Simulation summary

TlInSe2 (R-3m) | DFT (r2SCAN) | ρ_calc: 7.27 g/cm3 | energy relative to competing phases: 25 meV per atom | E_coh: 3.04 eV/atom [expt.: TlInSe2 (tetragonal, I4/mcm): density = 7.18 g/cm³ (single crystal, 293 K)]
RaB2O4(0001) (R-3c) | r²SCAN+rVV10 | surface energy σ: 0.6 J/m²